adsorbed CH$_{3}$CH$_{2}$O on Cu(111) by rev-vdW-DF2 → minimum adsorbate–surface O–Cu distance 2.02 Å, C–H bond length in the adsorbate 1.10 Å, C-C bond length of the adsorbed species 1.51 Å, C–O bond length in the adsorbate 1.44 Å